Calculated properties

Task: estimate the HSE06+D3 result for PN2F5 [Immm, No. 71] (remark: doubtful: two programs disagree under rev-vdW-DF2).
Answer: b lattice parameter 8.040 Å and cell parameter along the c axis 8.337 Å

Task: estimate the rev-vdW-DF2 result for TiSn2S6 [R-3].
Answer: computed E_gap 0.00 eV